Computed values

CO8SiSn2 [C2], ε_biax = +2% in the (100) plane by PET-OMat-S (machine-learned potential) -> average volume per atom 14.5 Å^3/atom